Computed values

With HSE12s, we obtain for defect wurtzite HC2N3 (110) (11.6-Å-thick slab) an ionization energy of 7.61 eV.

Calculations on the (100) surface of Lu2TlF7 (space group Cmmm) (13.7 Å film) with DFT (PBEsol) yield an ionization energy of 7.74 eV.

With optB88-vdW, we obtain for InGa2P2Sb (010) (space group Imm2) (8.2-Å-thick slab) an ionization energy of 4.43 eV.

With PBEsol+D3, we obtain for the (100) surface of Cu2InGaSe2Te2 (space group C2) (11.8 Å film) an ionization energy of 4.65 eV.

Calculations on a freestanding sheet of LiZnCl3 (space group Cmc21) (1-layer slab) with rVV10 yield an ionization energy of 7.92 eV.

With HSE06 hybrid DFT, we obtain for the (010) surface of CaH2F4 (space group Fddd) (5.0 Å film) an ionization energy of 10.59 eV.

Calculations on the (001) surface of ZnAs2 (space group P43212) (9.7 Å film) with r2SCAN meta-GGA yield an ionization energy of 4.92 eV.

Calculations on Cs2Sb2Al2O7 (10-11) (space group P-3m1) (8.7-Å-thick slab) with r2SCAN meta-GGA yield an ionization energy of 4.62 eV.

Calculations on the (001) surface of InGa2AlO6 (space group C2/c) (10.4 Å film) with vdW-DF2 yield an ionization energy of 7.05 eV.

Calculations on a freestanding sheet of Ge2PtSe2Te2 with N12-SX yield an ionization energy of 5.75 eV.

With DFT (PBEsol), we obtain for ordered In0.5Ga0.5Sb (110) (space group Pmc21) (15.4-Å-thick slab) an ionization energy of 4.48 eV.

Calculations on a (001)-oriented film of BiF2Cl (ca. 14 Å thick, in the ordered crystal's own setting) with DFT-LDA yield an ionization energy of 8.18 eV.

Calculations on a freestanding sheet of ordered In0.5Al0.5Cl3 with TM yield an ionization energy of 8.05 eV.

With HSE06 hybrid DFT, we obtain for Sc2S2Te (010) (space group Immm) (10.1-Å-thick slab) an ionization energy of 5.98 eV.

Calculations on the (010) surface of SnGeBi2Se5 (space group Cm) (8.7 Å film) with DFT (PBEsol) yield an ionization energy of 4.66 eV.

Calculations on hexagonal YH3O3 (10-10) (10.8-Å-thick slab) with HSE06 hybrid DFT yield an ionization energy of 6.76 eV.

With rev-vdW-DF2, we obtain for a freestanding sheet of Sb2SeTe2 (space group C2/m) (N = 2 layers) an ionization energy of 5.10 eV.

With DFT-LDA, we obtain for Cs4TlCl5 (110) (space group I4) (22.7-Å-thick slab) an ionization energy of 5.26 eV.

With rev-vdW-DF2, we obtain for Cd2HgTe3 (010) (space group Cmc21) (11.9-Å-thick slab) an ionization energy of 5.17 eV.

With DFT-LDA, we obtain for Al2SSe2 (100) (space group Imm2) (11.4-Å-thick slab) an ionization energy of 6.49 eV.

With DFT-LDA, we obtain for a freestanding sheet of Pt3TeS5 (space group Cm) (N = 2 layers) (remark: doubtful) an ionization energy of 5.00 eV.

Calculations on ordered PbSe0.75Te0.25 (110) (space group P4/mmm) (12.4-Å-thick slab) with r2SCAN meta-GGA yield an ionization energy of 4.59 eV.

With DFT (PBEsol), we obtain for LaAuO (101) (space group P4/nmm) (3.5-Å-thick slab) an ionization energy of 3.84 eV.

Calculations on BeHgZn2S4 (11-20) (space group R3m) (5.6-Å-thick slab) with HSE06 hybrid DFT yield an ionization energy of 6.67 eV.

Calculations on KAs2 (010) (space group C2/m) (10.9-Å-thick slab) with r²SCAN+D3(BJ)-ATM yield an ionization energy of 3.42 eV.

In experiments on SnO (P4/nmm), the ionisation energy is 4.65 eV (film, p-type, measured in air, photoelectron spectroscopy in air). With rVV10, we obtain for a freestanding sheet of tin monoxide (space group Pca21) (N = 2 layers) an ionization energy of 5.20 eV.

Calculations on CsAgSnCl6 (11-20) (space group P312) (10.2-Å-thick slab) with HSEsol yield an ionization energy of 7.28 eV.

Calculations on the (010) surface of Mg2Nb2O7 (space group C2/m) (8.7 Å film) with r²SCAN+rVV10 yield an ionization energy of 7.38 eV.

Calculations on RbK2Bi (11-20) (space group P-6m2) (9.3-Å-thick slab) with r2SCAN meta-GGA yield an ionization energy of 2.66 eV.

With r2SCAN meta-GGA, we obtain for a freestanding sheet of CdSn7O8 (space group Pmm2) (1-layer slab) (remark: doubtful) an ionization energy of 5.61 eV.

With r2SCAN meta-GGA, we obtain for barium carbide (010) (space group C2/c) (4.7-Å-thick slab) an ionization energy of 4.43 eV.

With DFT (PBEsol), we obtain for theta-alumina (100) (space group C2/m) (11.5-Å-thick slab) an ionization energy of 6.96 eV.